DFT results

At the PBEsol level, Ir substituting for Co (site 1 of 3) in RhCo7 (P-6m2) (1 in 21) shows an energy of substitution of 0.07 eV.
According to HSE06, a neutral Mg antisite on the Al site in Mg2Au4AgAl (R-3m, no. 166) (supercell of 32 atoms) has a DOS near E_F (about ±0.4 eV) of 0.218 states/eV per atom.
According to PBEsol, SbTeS (P-1) has a volume per atom of 27.9 A^3/atom.
At the HISS level, KAuS3(001) surface (C2/c, no. 15) (thickness t = 10.3 Å) shows a calculated lowest direct bandgap of 3.598 eV.
According to r2SCAN, Sc2TaC2 (C2/c) has an average distance d_avg from C to the 6 nearest atoms of 2.271 Å.
According to PBEsol, a neutral missing Mo atom in VMoC (P3m1, no. 156) (27-atom host supercell, chemical potentials taken from the elemental phases) has an E_form of 3.89 eV.
At the r2SCAN level, a Pd-for-Cu substitution (site 3 of 3) in Sr2Cu4Ga3Sn (P-4m2, no. 115) (25% Pd-doped) shows a DOS near E_F (about ±0.4 eV) of 0.439 states/eV per atom.
According to HSE06, SrCaSn (F-43m) has a calculated lowest direct bandgap of 1.091 eV.
At the SevenNet-0+D3(BJ) (machine-learned potential) level, In2Ga2SSe3 (P3m1, no. 156) shows a heat of formation of -0.55 eV/atom.
At the r2SCAN level, Rh substituting for Co in AgCoF4 (P2/m) (1 in 4) (remark: doubtful: it includes the strain energy of another functional's geometry) shows an energy of substitution of 1.62 eV.
According to r2SCAN+SOC, MoAlN2(11-20) surface (P3m1, no. 156) (thickness t = 7.5 Å) has a vacuum work function of 3.61 eV.
According to HSE06, MnOF2(010) surface (P21/c, no. 14) (thickness t = 7.4 Å) has a magnetic moment of 1.00 μ_B/atom.
According to HISS, Ta2Nb2CN(11-20) surface (P3m1, no. 156) (thickness t = 4.7 Å) has a vacuum work function of 3.48 eV.
At the HSE06 level, a C-for-P substitution (3-fold site) in Mg3Cu2Zn2P4 (P-3m1, no. 164) (1 out of 12) shows a DOS near E_F (about ±0.4 eV) of 0.082 states/eV per atom.
According to optB86b-vdW, ScZrNi2(110) surface (Fm-3m, no. 225) (thickness t = 6.7 Å) (remark: doubtful: it includes the strain energy of another functional's geometry) has a γ_surf of 1.66 J m⁻².
At the LDA level, the (11-20) surface of Y4PtZn2Al (R-3m) (7.5 Å film) shows a DOS near E_F (about ±0.2 eV) of 0.755 states/eV per atom.
According to r2SCAN+D4, a 2D sheet of UB2O6 (C2/c, no. 15) (1 ML) has an electron affinity of 5.35 eV.
According to r2SCAN, Mn5Fe2Ni3(110) surface (P4/mmm, no. 123) (thickness t = 8.1 Å) has a magnetic moment of 2.69 μ_B/atom.
At the BEEF-vdW level, BaAg2GeSeTe3 (P1, no. 1) shows a calculated largest E_g near the Fermi energy of 0.409 eV and a calculated energy gap between occupied and unoccupied states of 0.326 eV.
At the MS-B86bl level, Li2CaAg2P2 (R-3m) (remark: doubtful: it includes the strain energy of another functional's geometry) shows a heat of formation of -0.62 eV/atom.
At the WC level, ordered PbS0.2Se0.8(100) surface (I4/m, no. 87) (thickness t = 9.6 Å) (remark: doubtful: it includes the strain energy of another functional's geometry) shows a γ_surf of 0.40 J m⁻².
According to PBEsol, Br substituting for O in Ba2ScIrO6 (Fm-3m) (1 in 18) (remark: doubtful) has an energy of substitution of 3.68 eV.
At the PBEsol level, Fe2Al (P-3m1) shows a DOS near E_F (about ±0.2 eV) of 0.591 states/eV per atom, a mean Fermi speed of 4.354 10⁵ m/s, a degree of spin polarisation around E_F of -14.09 %, a Hill shear modulus of 82.46 GPa, a VRH-averaged elastic modulus E of 213.0 GPa and an elastic constant C11 of 326.7 GPa.
According to SCAN+rVV10, α-Zn3P2 (P42/nmc) (remark: doubtful: it includes the strain energy of another functional's geometry) has a heat of formation of -0.20 eV/atom. In experiments on it, the formation enthalpy is -39.5 kcal/mol (tetragonal, 298 K, from red phosphorus).